MnCu2 (P-3m1), (0001) surface, 18.7 Å film by GGA-PBE (remark: doubtful) => computed band gap 0.00 eV
h-Al2Ti, (010) slab, 6.0 Å thick layer by GGA-PBEsol => work function 4.29 eV